Simulation summary

SrZn₂Pd₃ (space group P6/mmm, No. 191) by vdW-DF2 -> average volume per atom 20.6 A^3/atom
ZrVNb₂N₄ (space group Pmm2, No. 25) by r²SCAN -> average volume per atom 10.5 A^3/atom